Computed values

DFT-PBE predicts that wurtzite cadmium(II) selenide (P6_3mc) (uniaxially strained by -1% along [0001]) (remark: without LO-TO splitting) has a maximum zone-center phonon frequency (no LO-TO splitting) of 176 1/cm.
DFT-PBEsol gives ordered Hf0.5Zr0.5O2 (P2_1/m) a cell volume per atom of 11 Å^3/atom.
DFT-PBEsol predicts that MgNi4Pb (P-6m2) (pressure: 10 GPa) has a cell length a of 4.170 angstrom, a unit-cell parameter c of 5.039 angstrom, a density of 10.20 g/cm³, an avg. NN distance r_NN of 2.415 angstrom and an average nearest-neighbor distance at the 11-coordinate Pb site of 2.608 angstrom.
Stillinger-Weber (force field) predicts that ordered Cd0.5Hg0.5Se0.5Te0.5 (P3m1) (biaxially strained by -3% in the (0001) plane) has an E_strain of 14.99 meV/atom and a ⟨σ_∥⟩ (tension positive) of -2.590 GPa.
DFT-PBEsol gives HfNiO3 (R3c) a magnetic moment per atom of 0.0 μB/atom.
RPBE predicts that Co3Pd (Cmmm) has a cell volume per atom of 13 Å^3/atom.
DFT-PBEsol predicts that zinc-blende GaN (F-43m) (+3% biaxial strain in the (001) plane, other dimensions held) has an E_strain of 24.98 meV/atom and a ⟨σ_∥⟩ (tension positive) of 11.00 GPa.
HSE06@PBE predicts that O6Si2SnZn (C2/c) (biaxially strained by +1.5% in the (100) plane) has a theoretical E_g^dir of 4.300 eV.
DFT (LDA) predicts that C2HfTa (R-3m) (cell parameters taken from TiTaC2) has an electronic density of states at the Fermi level N(E_F) of 0.259 states/eV per atom and a Fermi velocity averaged over the Fermi surface of 8.384 10⁵ m/s.
PBE+rVV10L gives CuF4Sb (Cmmm) (pressure: 8 GPa) (remark: doubtful) a D(E) averaged from about 0.2 eV below to about 0.2 eV above E_F of 0.485 states/eV per atom.
PET-MAD-S 1.6 (machine-learned potential) predicts that AsN4Sc2Ta (P-6m2) (remark: without LO-TO splitting) has a maximum zone-center phonon frequency (no LO-TO splitting) of 686 1/cm.
HSE06@PBE gives beta-Ge3N4 (P63/m) (+0.5% uniaxial strain along [1-100]) a theoretical E_g of 3.6 eV.